Crystal; System; Functional; Remark; Energy relative to the average O site (charge +1) [eV]
H_i in a-InGaZnO4; mean over O sites bonded to 1 In + 3 Zn; r2SCAN; "a learned potential made the glass; not checked against measurements"; -0.15
H_i in a-In-Si-O (In:Si = 5:1); mean over O sites bonded to 3 In + 1 Si; r2SCAN; "a learned potential made the glass; not checked against measurements"; 0.83